Task: estimate the r²SCAN result for an O vacancy near the interface of amorphous ZrO2 on amorphous Al2O3 (0.6 Å into the amorphous ZrO2 from interface 2, at a site bonded to 1 Al + 3 Zr) (remark: one site in one model; a metastable level in HSE06; a nearby site is lower; a lower state of another sort isn't counted; a lower structure may be missing; the same calculation in HSE06 missed its lab check).
Answer: ε(+2/+1) − E<sub>VBM</sub>, a-ZrO<sub>2</sub> 2.79 eV